{"formula": "Fe8 Hf3 Ti1", "sg": "R3m, No. 160", "case": "+1.5% isotropic strain within the (10-10) plane", "xc": "PET-OMat-S (machine-learned potential)", "volume [Å³ per atom]": 14.0}
{"formula": "3R-copper gallium oxide", "case": "uniaxially strained by +0.75% along [11-20]", "xc": "HSE06", "lattice constant a [Å]": 2.985, "lattice constant c [Å]": 17.16, "density [g/cm³]": 6.190, "mean distance to the nearest neighbour [Å]": 1.891, "shortest distance from Cu to its first shell of neighbours [Å]": 1.859, "longest distance from Cu to its first shell of neighbours [Å]": 1.859, "measured": "unstrained CuGaO2 (R-3m): density = 6.034 g/cm³ (X-ray); unstrained CuGaO2 (delafossite, R-3m): a = 2.977, c = 17.171 Å"}
{"formula": "B1 Mn6 Zr2", "sg": "Fm-3m, No. 225", "case": "spin-parallel state", "xc": "PBEsol+SOC", "largest spin moment on one atom [μB]": 1.833, "largest orbital moment on one atom, in size [μB]": 0.025}
{"formula": "Cd1 Cu2 Pd4 Y1", "sg": "R-3m, No. 166", "xc": "r2SCAN", "density of states within about 0.2 eV of the Fermi level [states/eV per atom]": 0.374}
{"formula": "CdRhCo2C", "sg": "P4/mmm", "xc": "PBEsol+SOC", "density of states within about 0.2 eV of the Fermi level [states/eV per atom]": 0.788, "largest spin moment on one atom [μB]": 0.533, "largest orbital moment on one atom, in size [μB]": 0.011}
{"formula": "BaCdIrZn6", "sg": "P3m1", "xc": "HSE06", "computed band gap [eV]": 0.00}
{"formula": "FeCdSi5", "sg": "Ama2", "xc": "optPBE-vdW", "computed band gap [eV]": 0.00}
{"formula": "Ge2 Ir1 Ni3 Si2", "sg": "Pm, No. 6", "case": "+2.4% strain along the [001] axis, no transverse cell relaxation", "xc": "PBEsol", "density of states within about 0.2 eV of the Fermi level [states/eV per atom]": 0.296, "energy relative to the unstrained cell [meV/atom]": 5.634, "uniaxial stress, positive in tension [GPa]": 5.652}
{"formula": "yttrium dodecaboride", "sg": "Fm-3m, No. 225", "xc": "PET-MAD-S 1.6 (machine-learned potential)", "shear modulus (Hill average) [GPa]": 208.3, "Young's modulus (Hill average) [GPa]": 466.4, "elastic constant C11 [GPa]": 411.9, "elastic constant C12 [GPa]": 100.7, "elastic constant C44 [GPa]": 253.2, "Poisson's ratio (Hill average)": 0.120}
{"formula": "Fe1 Ir1 Zn6", "sg": "Pmm2, No. 25", "xc": "r2SCAN+rVV10", "remark": "not the ground state", "magnetic moment [μB per atom]": 0.29}
{"formula": "Co5CuP", "sg": "P4/mmm", "xc": "HSE06", "remark": "doubtful: it includes the strain energy of another functional's geometry", "formation energy [eV per atom]": -0.07}
{"formula": "Au1 In4 Ni3 Sr4", "sg": "Pm, No. 6", "xc": "MACE-MPA-0 (machine-learned potential)", "remark": "without LO-TO splitting", "highest zone-center phonon [cm⁻¹]": 137}
{"formula": "Mo1 O12 W3", "sg": "Pmmm, No. 47", "case": "+1.6% isotropic strain within the (010) plane", "xc": "vdW-DF", "volume [Å³ per atom]": 14.5}
{"formula": "D03-ordered triiron aluminide", "case": "uniaxially strained by -0.75% along [110]", "xc": "HSEsol", "density of states within about 0.2 eV of the Fermi level [states/eV per atom]": 0.510, "spin polarisation near the Fermi level [%]": -53.51, "largest spin moment on one atom [μB]": 2.881, "measured": "unstrained Fe3Al (ordered bcc, Fm-3m): ordered moment = 2.14 μB (for Fe, Fe site with eight Fe neighbours)"}
{"formula": "MgScRhPt", "sg": "P42/mmc", "xc": "HSE12s", "computed band gap [eV]": 0.00}
{"formula": "Hf1 Zn1 Zr4", "sg": "P4/mmm, No. 123", "xc": "LDA", "density of states within about 0.2 eV of the Fermi level [states/eV per atom]": 1.124}